Os3TiO8 [P2] / PBEsol / density 10.15 g/cm³ / energy above competing phases 23 meV/atom / states at Fermi level 0.36 per eV per atom
Mg5B2 [I4/mcm] / r²SCAN / density 1.97 g/cm³ / energy above competing phases 278 meV/atom / cohesive energy 2.79 eV/atom / states at Fermi level 0.33 per eV per atom
Ba2CaY2C3 [C2/m] / r²SCAN / density 4.61 g/cm³ / energy above competing phases 512 meV/atom / cohesive energy 4.44 eV/atom / states at Fermi level 0.57 per eV per atom
GaNbO3 [Pca21] / r²SCAN / density 5.33 g/cm³ / energy above competing phases 29 meV/atom / cohesive energy 5.91 eV/atom
Mg2VSe4F [Pm] / r2SCAN+rVV10 / density 4.61 g/cm³ / energy above competing phases 118 meV/atom / cohesive energy 4.02 eV/atom / states at Fermi level 0.18 per eV per atom
Eu2CsF7 [C2/m] / r2SCAN+rVV10 / density 5.18 g/cm³ / energy above competing phases 40 meV/atom / cohesive energy 5.00 eV/atom
BeTi4N2 [Cmcm] / r²SCAN / density 4.68 g/cm³ / energy above competing phases -6 meV/atom / cohesive energy 5.87 eV/atom / states at Fermi level 0.37 per eV per atom
inverse spinel Ga2MgO4 [Imma] / r²SCAN / density 5.35 g/cm³ / cohesive energy 5.07 eV/atom [lab value: Ga2MgO4 (spinel, Fd-3m): density 5.298 g/cm³ (X-ray density)]
MgSiO5C [P1] / r2SCAN+rVV10 / density 2.62 g/cm³ / energy above competing phases 181 meV/atom / cohesive energy 5.95 eV/atom
RuNiCl6 [R3] / r2SCAN+U+rVV10 / density 3.47 g/cm³ / energy above competing phases 2 meV/atom
V2ZnSn2 [P3m1] / r²SCAN / density 6.95 g/cm³ / energy above competing phases 34 meV/atom / cohesive energy 3.55 eV/atom / states at Fermi level 0.36 per eV per atom
PtCo4 [I4/m] / r²SCAN / density 12.05 g/cm³ / energy above competing phases 58 meV/atom / cohesive energy 4.95 eV/atom / states at Fermi level 0.92 per eV per atom
MoGa3O6 [Ia-3] / r²SCAN / density 6.33 g/cm³ / energy above competing phases 103 meV/atom / cohesive energy 5.06 eV/atom
Hf2CaO5 [P2_1/c] / r²SCAN / density 8.96 g/cm³ / energy above competing phases 56 meV/atom / cohesive energy 7.28 eV/atom
MoAgCsS4 [P2] / r2SCAN+rVV10 / density 3.56 g/cm³ / energy above competing phases 128 meV/atom / cohesive energy 3.89 eV/atom
In2CoY [Imma] / r²SCAN / density 7.28 g/cm³ / energy above competing phases 77 meV/atom / cohesive energy 3.78 eV/atom / states at Fermi level 0.53 per eV per atom
IrCu2Ag [P4/nmm] / r²SCAN / density 13.07 g/cm³ / energy above competing phases 34 meV/atom / cohesive energy 4.41 eV/atom / states at Fermi level 0.44 per eV per atom
VScGe [P4/nmm] / r²SCAN / density 5.48 g/cm³ / cohesive energy 4.88 eV/atom / states at Fermi level 0.478 per eV per atom
AuNiTe [Cm] / r2SCAN+rVV10 / density 11.43 g/cm³ / energy above competing phases 46 meV/atom / cohesive energy 3.83 eV/atom / states at Fermi level 0.41 per eV per atom
HfY2CaSe6 [C2/m] / r²SCAN / density 5.05 g/cm³ / energy above competing phases 13 meV/atom / cohesive energy 5.20 eV/atom
BiNi2Fe [Fm-3m] / r2SCAN+rVV10 / density 11.14 g/cm³ / energy above competing phases 371 meV/atom / cohesive energy 4.04 eV/atom / states at Fermi level 0.56 per eV per atom
Cr5Ge [C2/c] / r²SCAN / density 6.80 g/cm³ / energy above competing phases 28 meV/atom / cohesive energy 3.53 eV/atom / states at Fermi level 0.51 per eV per atom
SrZrB2O6 [R-3] / r²SCAN / density 4.02 g/cm³ / energy above competing phases -3 meV/atom / cohesive energy 6.86 eV/atom
Fe2SBr2 [Fmm2] / r²SCAN / density 4.64 g/cm³ / energy above competing phases 24 meV/atom / cohesive energy 3.62 eV/atom